First-principles data

AuCuCaSr in Amm2
functional: r2SCAN
L* (CIELAB colour): 80
CIELAB red-green coordinate a*: -8
CIE 1976 b* coordinate: 5
metric chroma C*_ab: 9

Fe6TiGe6 in P6/mmm
functional: r2SCAN
density of states at the Fermi energy: 0.16 per eV per atom

CeSrO2Br in Cmc2_1
functional: r2SCAN+U
n-type DOS effective mass: 0.38 m₀
N_c at 300 K: 6e+18 per cm³
gap to the next-higher conduction band in the same spin channel: 0.67 eV
absolute energy difference between the majority- and minority-spin conduction band edges: 0.09 eV
density of states effective mass of holes: 26 m₀
300 K effective density of valence-band states N_V: 3.4e+21 per cm³

In5Ti3 in Pmmm
functional: r2SCAN
formation energy from the elements: -0.19 eV/atom

Au2AgRhSc4 in R-3m
functional: r2SCAN
number of electrons in occupied 3d states per Sc atom: 1.8
DOS-weighted average of E − E_F over occupied Sc 3d states: -2.34 eV
number of electrons in occupied 4d states per Rh atom: 8.5
DOS-weighted average of E − E_F over occupied Rh 4d states: -2.64 eV
number of electrons in occupied 4d states per Ag atom: 9.8
DOS-weighted average of E − E_F over occupied Ag 4d states: -5.37 eV

EuTl3 in P63/mmc
functional: r2SCAN
magnitude of the Eu spin magnetic moment with spin-orbit coupling: 6.87 Bohr magnetons

AmCaBaSbO6 in C2/c
functional: r2SCAN
magnitude of the Am spin magnetic moment with spin-orbit coupling: 5.10 Bohr magnetons
net spin magnetisation including spin-orbit coupling: 5.82 μB per formula unit

Cr2AlSi3 in P4mm
functional: r2SCAN
L* (CIELAB colour): 73
CIELAB red-green coordinate a*: -1
CIE 1976 b* coordinate: -1
metric chroma C*_ab: 1

Ga9ScY2 in P4/mmm
functional: r2SCAN
Y 4d contribution to N(E_F) in states per eV per Y atom: 0.45
Sc 3d contribution to N(E_F) in states per eV per Sc atom: 0.58
Ga 4s contribution to N(E_F) in states per eV per Ga atom: 0.11
Ga 4p contribution to N(E_F) in states per eV per Ga atom: 0.26

MoCrO4 in C2/c
functional: r2SCAN+U
average spin moment per Cr atom including induced moments: 4 Bohr magnetons

Ir2Co7Fe in P-1
functional: r2SCAN
local magnetic moment on Fe: 3.03 Bohr magnetons
local magnetic moment on Ir: 0.70 Bohr magnetons

Zr2Y3CaN6 in C2/m
functional: r2SCAN
Ca-site V_zz: -1.48 ×10²¹ V/m²
η of the EFG at Ca: 0.85
absolute value of eQV_zz/h at the calcium nucleus: 1.46 MHz
max. NQR freq. (Ca): 0.289 MHz
Zr-site V_zz: -3.89 ×10²¹ V/m²
η of the EFG at Zr: 0.37

AuCu4Tb in F-43m
functional: r2SCAN
Tb 5d contribution to N(E_F) in states per eV per Tb atom: 0.94
Cu 3d contribution to N(E_F) in states per eV per Cu atom: 0.17
Au 5d contribution to N(E_F) in states per eV per Au atom: 0.039

Co2MgCaF8 in Cmmm
functional: r2SCAN+U
Ca-site V_zz: 3.40 ×10²¹ V/m²
η of the EFG at Ca: 0.18
absolute value of eQV_zz/h at the calcium nucleus: 3.35 MHz
max. NQR freq. (Ca): 0.716 MHz
Mg-site V_zz: 0.50 ×10²¹ V/m²
η of the EFG at Mg: 0.60

V3ZrO9 in Cc
functional: r2SCAN+U
normalized volume derivative of the magnetic moment, (V/M)(dM/dV): 0.15
bulk modulus −V(∂P/∂V): 33.8 GPa

Zr6NiSi2 in P-62m
functional: r2SCAN
remark: metallic, and in good metals electrons carry most of the heat
Pugh's ratio B/G: 2.03
longitudinal elastic wave velocity (v_l): 5.76 km s⁻¹
shear sound velocity: 3.14 km s⁻¹
average speed of sound: 3.50 km s⁻¹
Debye temperature: 389 K
lower limit of lattice thermal conductivity: 0.93 W/(m K)

Ti4C3P in R-3m
functional: r2SCAN
product of resistivity and electron mean free path along the least favourable axis: 252 ×10⁻¹⁶ Ω m²

AuGeSe3 in C2/m
functional: r2SCAN+rVV10
C44: 14.5 GPa
C55: 5.2 GPa
C66: 6.4 GPa
C15: 3.8 GPa
C25: 1.0 GPa
C35: -2.4 GPa

WNb3Te7Se in R3m
functional: r2SCAN+rVV10
W-site V_zz: -21.0 ×10²¹ V/m²
η of the EFG at W: 0.00
Se-site V_zz: -8.55 ×10²¹ V/m²
η of the EFG at Se: 0.00

Ca2IrIn8 in P4/mmm, 193Ir Mössbauer spectrum
functional: r2SCAN
Ir isomer shift relative to Ir metal: -0.62 mm/s

FeH10C8O12 in P-1
functional: r2SCAN+U+rVV10
C24: 18.0 GPa
C25: -6.7 GPa
C26: -28.3 GPa
C34: 19.4 GPa
C35: 8.0 GPa
C36: -1.0 GPa

Ga3Ag2Sc3 in Cmcm
functional: r2SCAN
unscreened Drude plasma energy: 3.10 eV
smallest principal Drude plasma energy ħω_p: 3.02 eV
energy of the lowest plasmon mode: 13.12 eV
−Re(ε)/Im(ε) at a wavelength of 633 nm: 0.15
solar absorptance of an opaque sample: 44 %
T_vis of a 10 nm film: 32 %

YbFrS2 in R-3m
functional: r2SCAN+rVV10
DOS(E_F) (with SOC): 1.09 per eV per atom

BaGeS3 in C2/m
functional: r2SCAN+rVV10
distance between the nearest germanium and sulfur atoms: 2.16 Å
distance between the nearest barium and sulfur atoms: 3.23 Å